cubic TiSnSr$_{2}$O$_{6}$ in Fm$\bar{3}$m by PBE => ΔE$_{f}$ -2.63 eV per atom